First-principles data

* c-silicon, Zn–Al complex (Zn_Si–Al_Si), charge 0, spin 1/2, about Cs symmetry, nucleus: Si with 3 Si at 2.32 to 2.37 Å and 1 Zn at 2.39 Å, with the most spin, mean of 2 alike: hybrid DFT (HSE06) (remark: the cell is far too small for this state; the isotropic part lacks core polarization) principal ²⁹Si hyperfine value (smallest in size) -17.6 MHz, principal ²⁹Si hyperfine value (middle in size) -18.4 MHz, principal ²⁹Si hyperfine value (largest in size) -71.5 MHz
* 4H-SiC (P63mc), Mn on Si's site, 4H polytype, charge -2, spin 5/2, on the hexagonal site of Si, about C3v symmetry, nucleus: Si with 4 C at 1.82 to 1.90 Å, 3.08 Å from the atom with the most spin, mean of 3 alike: hybrid DFT (HSE06) (remark: the isotropic part lacks core polarization) principal ²⁹Si hyperfine value (smallest in size) -4.24 MHz, principal ²⁹Si hyperfine value (middle in size) -4.66 MHz, principal ²⁹Si hyperfine value (largest in size) -5.90 MHz
* β-Si3N4 (P63/m), B on Si's site next to P on Si's site, charge +1, spin 1/2, about C1 symmetry, nucleus: Si with 4 N at 1.71 to 1.82 Å, 1.82 Å from the atom with the most spin: hybrid DFT (HSE06) (remark: the isotropic part lacks core polarization) principal ²⁹Si hyperfine value (smallest in size) 25.4 MHz, principal ²⁹Si hyperfine value (middle in size) 25.9 MHz, principal ²⁹Si hyperfine value (largest in size) 26.5 MHz
* low quartz (silica), vanadium dopant on a Si site, charge 0, spin 1/2, about C2 symmetry, nucleus: Si with 4 O at 1.61 to 1.62 Å, 3.14 Å from the atom with the most spin, mean of 2 alike: hybrid DFT (HSE06) (remark: the isotropic part lacks core polarization) principal ²⁹Si hyperfine value (smallest in size) -13.0 MHz, principal ²⁹Si hyperfine value (middle in size) -13.3 MHz, principal ²⁹Si hyperfine value (largest in size) -17.0 MHz
* Si2N2O (Cmc21), F on O's site next to interstitial H, charge -1, spin 1/2, about Cs symmetry, nucleus: Si with 1 O at 1.64 Å and 3 N at 1.72 to 1.73 Å, 3.07 Å from the atom with the most spin, mean of 2 alike: hybrid DFT (HSE06) (remark: this charge is never the stable one; the isotropic part lacks core polarization) principal ²⁹Si hyperfine value (smallest in size) -20.4 MHz, principal ²⁹Si hyperfine value (middle in size) -20.7 MHz, principal ²⁹Si hyperfine value (largest in size) -24.5 MHz